Computed values

We ran GGA-PBEsol on bismuth oxysulfide [Pnnm, no. 58] and found that its electron effective mass m* is 0.18 m_0.

When Cu3TaZr2 [P4/mmm, no. 123] is calculated with r²SCAN+rVV10 (remark: doubtful: the cells may be in different spin or electronic states, so their differences needn't come from the stated change), the formation enthalpy is 0.0 eV per atom.